{"compound": "ordered Hf₀.₅Ti₁.₅N", "space_group": "No. 38", "system": "(0 1 0) slab, 13.9 Å thick film", "method": "PET-MAD-S 1.6 (machine-learned potential)", "surface energy [J m-2]": 2.3}
{"compound": "MnNbAs₂", "space_group": "No. 164", "system": "(10-10) slab, 12.4 Å thick film", "method": "PET-OMat-S (machine-learned potential)", "surface energy [J m-2]": 0.9}
{"compound": "Au", "space_group": "Fm-3m", "system": "(111) surface, 21.2 Å film", "method": "SevenNet-0 (machine-learned potential)", "surface energy [J m-2]": 0.7, "expt.": "Au (fcc, Fm-3m): mean surface energy = 1.4 J/m² (solid surface tension)"}
{"compound": "rock-salt SnSe", "system": "(0 0 1) slab, 9.0 Å thick film", "method": "GGA-PBE", "remark": "doubtful: it includes the strain energy of another functional's geometry", "surface energy [J m-2]": 0.3}